First-principles data

CAM-B3LYP gives PbSeSnTe [#25] (under uniaxial strain of -0.5% in the [100] direction) (remark: doubtful) a theoretical E_g^dir of 2.822 eV. r2SCAN50 predicts that Hg₅Se₅TeZn [#143] has a theoretical E_g^dir of 2.410 eV. PBE0 gives InSc4N5 [I4/m] (+1.5% biaxial strain in the (001) plane, other dimensions held) a theoretical E_g^dir of 3.274 eV. WC predicts that LuF₃ (lutetium fluoride) [#221] has a theoretical E_g^dir of 6.689 eV. HSE06 gives Co₂GaNb₂Sb [#122] a theoretical E_g^dir of 1.261 eV. r2SCAN predicts that BaO₈Se₂Tl₂ [#166] (sheared by +3.6% between the [0001] and [11-20] axes) has a theoretical E_g^dir of 4.564 eV. r2SCAN gives Cl₆PbSi [#225] a theoretical E_g^dir of 2.401 eV. MS1 gives CsRbTeSe [P3m1] a theoretical E_g^dir of 1.504 eV.